Al(CH3CH(CH2)CH3)Cl2* → AlCl2* + CH3CH(CH2)CH3* on NiAl(110) (mixed Al/Ni termination)
functional: harmonic transition-state theory on r2SCAN+rVV10//rev-vdW-DF2
remark: the same calculation in rev-vdW-DF2 missed its lab check on barriers
log10 of the rate constant of the forward reaction in s⁻¹ at 200 °C: 5.1
log10 of the rate constant of the forward reaction in s⁻¹ at 300 °C: 6.4
log10 of the rate constant of the forward reaction in s⁻¹ at 400 °C: 7.4
base-10 logarithm of the per-site reverse rate constant in s⁻¹ at 300 °C and unit coverages: 9.5
log10 of the reactive sticking coefficient at 300 °C: 0.0

tetragonal BaTiO3 (P4mm), La substituting for Ti (La_Ti)
functional: r2SCAN meta-GGA
remark: the perfect host is probably unstable at 0 K
number of unpaired electrons in the 0 charge state: 1
number of unpaired electrons in the -1 charge state: 0.0

ZnO (P63mc), Mg replacing Zn at the I_2 fault, (0001) plane,, charge state 0
functional: r2SCAN meta-GGA
Bader charge of Mg at the site nearest the fault plane: 1.74 e
distance between magnesium and its closest atom, for Mg on the site nearest the fault plane: 1.965 Å
Q_Bader(Mg), far from the fault: 1.74 e
shortest interatomic distance to Mg at a site far from the fault: 1.962 Å
V_rel (far from the fault): 0.0 Å^3

Ru impurity at the bcc-Mo Σ13(431)[-111] STGB, most open Mo substitutional site, solute coverage 1/1.01 nm⁻²
functional: r2SCAN meta-GGA
remark: this method missed its lab check
ΔE_seg (bulk Mo substitutional reference, negative = exothermic segregation): -0.19 eV

Zn single atom + V_S(top) in free-standing 1T-ZrS2 monolayer, adsorption geometry, approach from the underside
functional: r2SCAN+rVV10
remark: this method missed its lab check
height relative to the layer mid-plane (negative below): -2.15 Å

amorphous SiO2 with 4.1 OH per nm², bis(cyclopentadienyl)ruthenium adsorbed on a full inhibitor layer of trimethoxy(propyl)silane (bound by Si(nPr)(OMe)3 + H* → SiC5H13O2* + CH4O; 2.8 per nm²), less one molecule per cell,, 1.45 nm² cell
functional: optB88-vdW//r2SCAN+rVV10
remark: not checked against measurements; one patch of a glass that a learned potential made; the slab has a lower form
molecular E_ads, negative for exothermic adsorption: -0.96 eV

wurtzite BeO, Si substituting for Be (Si_Be), direction-averaged, at a neutral defect density of 1e20 cm^-3
functional: r2SCAN + T-matrix and Boltzmann transport
remark: this method missed its lab check
lattice thermal conductivity at 300 K with a boundary scattering length of 20 nm: 39.3 W/(m·K)
lattice thermal conductivity at 300 K with a boundary scattering length of 100 nm: 74.3 W/(m·K)
lattice thermal conductivity at 300 K with a boundary scattering length of 1000 nm: 103 W/(m·K)

monoclinic HfO2, Na substituting for Hf (Na_Hf), [defect] = 1×10²⁰ cm⁻³, q = -3, ignoring scattering from mobile carriers
functional: HSE06 (partly with r2SCAN force constants) + T-matrix and Boltzmann transport
remark: the same calculation in r2SCAN missed its lab check on dopants that give free carriers; the defect's scattering is probably a little low; the host's anharmonic force constants fit less well than usual
mean phonon relaxation rate due to defect scattering at 1.5 THz: 6.2 ns⁻¹
mean phonon relaxation rate due to defect scattering at 2 THz: 19 ns⁻¹
mean phonon relaxation rate due to defect scattering at 3 THz: 69 ns⁻¹
mean phonon relaxation rate due to defect scattering at 4 THz: 88 ns⁻¹
mean phonon relaxation rate due to defect scattering at 6 THz: 110 ns⁻¹
mean phonon relaxation rate due to defect scattering at 8 THz: 130 ns⁻¹